First-principles data

Al2 In2 P3 Sb1 (Pmm2, No. 25), with the lattice vectors of In$_{2}$Al$_{2}$P$_{3}$As by vdW-DF-C09 => calculated bandgap energy 0.5 eV
Ni1 Rh5 (P4/mmm, No. 123), uniaxial strain ∥ [001]: +2%, transverse dimensions constant by HSE06 hybrid DFT => calculated bandgap energy 0.0 eV